First-principles data

formula  case  method  remark  isotropic part of the ²⁹Si hyperfine tensor [MHz]  ²⁹Si anisotropic hyperfine parameter b (with A∥ = a + 2b) [MHz]
diamond cubic elemental silicon  Cl_i defect, charge 0, spin 1/2, about C2 symmetry, nucleus: Si with 4 Si at 2.35 to 2.36 Å, 4.46 Å from the atom with the most spin, mean of 2 alike  HSE06  the cell is far too small for this state; sensitive to the k-mesh; rough, as it's sensitive to the k-mesh; the isotropic part lacks core polarization  -14.1  -0.32
4H-carborundum  C-site Cl next to Si-site vanadium, 4H polytype, charge +1, spin 3/2, on the quasi-cubic site of C and the quasi-cubic site of Si, about Cs symmetry, nucleus: Si with 4 C at 1.88 to 1.90 Å, 5.62 Å from the atom with the most spin  PBEsol on HSE06 geometries  the isotropic part lacks core polarization  -31.4  -0.48